Computed values

SevenNet-l3i5 (machine-learned potential) run on CaLa5 (space group P4/mmm, tetragonal), Zr_Ca, 1/4 substitution finished: substitution energy = 0.84 eV
r2SCAN+D3(BJ)-ATM run on SrAu2AgGe (space group Imm2, orthorhombic) finished: density of states within about 0.2 eV of the Fermi level = 0.403 states/eV per atom